Calculated properties

At the phonons alone in r²SCAN, at 300 K level, Zr3BeB5 (P-6m2) (spin-orbit: if heavy) shows a phonon-limited electrical resistivity at 300 K of 9.44 μΩ·cm and a conduction-electron mean free path at 300 K calculated with r2SCAN plus any correction for spin-orbit interaction of 15.7 nm.
At the r2SCAN meta-GGA level, InMg3O4 (Pm-3m, No. 221) shows a G of 77 GPa and a Young's modulus of 198 GPa.
According to r²SCAN+rVV10, GeRu4SnZr2 (P4/mmm, No. 123) has a ΔH_f of -0.66 eV/atom.
According to perturbation theory (r²SCAN), Te3S (P3121) (temperature: 600, bands: hse06, carriers: electrons, doping: 19) has an electronic dielectric constant supplied to AMSET of 17.4.
At the r2SCAN meta-GGA level, a (001)-oriented Ge4Li3Mo12S42Sc7 surface (P1, No. 1) shows a surface energy γ of 0.04 J/m².
At the r2SCAN meta-GGA level, the (011) surface of CaMg2Rh (Pnma) shows a work function Φ of 2.82 eV.
According to HSE06 hybrid DFT, GeHgSe3 (P2221, No. 17) has a calculated minimum direct band gap of 1.59 eV.
At the HSE06 hybrid DFT level, NaTaO2 (P21/m) shows a calculated band gap of 0.94 eV.
At the r2SCAN meta-GGA level, Ge2InNaSn3 (C2, No. 5) shows a compression modulus of 43 GPa.
According to r2SCAN meta-GGA, TaTc2Ti (Fm-3m, No. 225) has a magnetic moment per atom of 0.00 μB per atom.
At the r2SCAN meta-GGA level, a (101)-oriented AgAuSiTe4Zn surface (I-4, No. 82) shows a surface energy γ of 0.25 J/m².
At the r²SCAN+rVV10, from the Fermi surface level, Ag2Te3 (R-3m, No. 166) shows an average unscreened plasma frequency of 5.80 eV.
According to r2SCAN meta-GGA, 1T-CS2Ta2 (P-3m1, No. 164) has a reflectance difference between polarizations at 633 nm of 19 points.
According to r2SCAN meta-GGA, AlBCaO4 (Pccn, No. 56) has a ΔH_f of -3.14 eV/atom.
According to HSE06+D3, BaCdZnAs2 (Pnma) has a calculated minimum direct band gap of 1.01 eV, a mass density of 6.46 g/cm^3 and a decomposition energy (negative if stable) of 21 meV/atom.
According to r2SCAN meta-GGA, Au12Ba (Fm-3c, No. 226) has a ΔH_f of -0.21 eV/atom.